- ZrWNb2N4 (P3m1): r2SCAN meta-GGA phonon-limited basal-plane resistivity at room temperature 88.41 μΩ-cm, phonon contribution to the c-axis resistivity at room temperature 325.4 μΩ-cm, EPC constant λ 1.587, average distance an electron travels between collisions at room temperature 2.346 nm